crystal & symmetry & case & functional & remark & result \\
\hline
ZrS$_2$(001) & Fd$\bar{3}$m & t$_{film}$ = 5.1 Å & MACE-MPA-0+D3(BJ) (machine-learned potential) & - & surface energy σ 0.66 J/m2 \\
Sr3Mg2Al4 & C2/m & (010) surface, 7.2 Å film & DFT (PBEsol) & - & electron work function 2.85 eV \\
Au$_2$Cu$_8$Ge(110) & C2/m & t$_{film}$ = 9.6 Å & MS-B86bl & doubtful: it includes the strain energy of another functional's geometry & surface energy σ 1.30 J/m2 \\
BaRhTeO$_6$(11$\bar{2}$0) & P312 & t$_{film}$ = 10.5 Å & DFT (PBEsol) & - & conduction band minimum below the vacuum level 4.93 eV \\